First-principles data

formula  symmetry  method  calculated band-gap energy [eV]
MoCo3  I4/mmm  PBEsol+SOC  0.00